Compound	Space group	Case	Theory	Result
F1 Mg6 N1 Si1 Sn1	F-43m, cubic	ε_[111] = -2.4%, uniaxial	revTPSS	energy relative to the unstrained cell 3.768 meV/atom; uniaxial stress, positive in tension -2.825 GPa
AgAu	Pmma	-	r2SCAN	reflectance at 589 nm 86.58 %; extinction coefficient at 589 nm 3.578; extinction coefficient at 193 nm 1.225
Nb2TaVGe2	Immm	-	SG4	volume 16 Å³/atom
Ge4 Si1	R-3m, rhombohedral	at 3 GPa	r2SCAN	hole mass (harmonic mean over directions) 0.102 m_e